Task: estimate the ωB97M-V//r2SCAN+rVV10 with a CCSD(T) cluster correction result for the reaction BCl3(g) + H* → BCl2* + HCl(g) (exchange with a surface group; the two bonds swap partners) at a surface Si atom that is rebonded to a step on Si(001)-(2×1):H with rebonded SB steps (4.73 nm² surface cell) (remark: not checked against measurements).
Answer: E_ads before reaction (negative = bound) -0.36 eV, net reaction energy including product desorption, from separated reactants to separated products 0.61 eV, energy change from separated reactants to products still adsorbed on the surface 0.35 eV and desorption energy of the gaseous product 0.26 eV

Q: What does HSE06-D3(BJ)//r2SCAN+rVV10 with a ωB97M-V cluster correction give for the etch step (*O)3SiH + HF(g) → (*O)2SiHF + *OH (HF breaking the Si-O back bond) on α-cristobalite SiO2(101) with 4.9 Si-H per nm² (1.63 nm² cell) (remark: not checked against measurements)?
A: The adsorption energy E_ads before reaction (negative = exothermic) is -0.27 eV and the energy of the product state with respect to the non-interacting reactants is 0.09 eV.

Q: What does r2SCAN+rVV10 give for the reaction SiH2(g) + Cl* → SiH2Cl* (insertion in a surface bond) at a surface Ge atom next to Ge on (2×1) phase of Cl-covered Si(001) (2.36 nm² surface cell) (remark: not checked against measurements; a structure isn't fully relaxed)?
A: The E_ads before reaction (negative = bound) is -1.88 eV and the overall reaction energy, from the separated reactants to the product is -3.32 eV.